compound  case  theory  remark  result
reaction AlH3(N(CH3)3)* → AlH3* + N(CH3)3* on Rh(111) precovered with 1.9 acac per nm²  1.57 nm² cell, acac: acetylacetonate  RPBE//rev-vdW-DF2  it may split as it lands; the barrier may be too high, as the path starts above the reactants' lowest state; only an estimate, as no saddle converged  activation barrier from the adsorbed reactant 2.44 eV
reaction Hf(N(CH3)2)(Cp)* → Hf(N(CH3)2)* + (Cp)* on Si-terminated HfSi(210) (axes b < c < a)  -  rev-vdW-DF2  this method missed its lab check; the saddle has no imaginary mode on a rigid slab; a much lower path may exist  activation barrier from the adsorbed reactant 2.10 eV
the reaction SiH3N(CH3)2* → N(CH3)2* + SiH3* on Si-terminated Mo3Si(110) precovered with 8.9 Si per nm²  1.35 nm² cell  r2SCAN+rVV10//rev-vdW-DF2  the same calculation in rev-vdW-DF2 missed its lab check on clean surfaces' barriers  activation barrier from the adsorbed reactant 0.16 eV; energy of the transition state relative to the gas-phase reactant -0.99 eV
elementary step SiH(CH₃)₃* → SiH(CH₃)₂* + CH₃* on the Mo(110) surface precovered by acetylacetonate (2.3 per nm²)  1.75 nm² cell, acac: acetylacetonate  RPBE//rev-vdW-DF2  the layer has a lower arrangement that the search missed; only an estimate, as no saddle converged; further bonds break past the saddle; the reactant is unbound in this method, so this means little  activation barrier from the adsorbed reactant 2.33 eV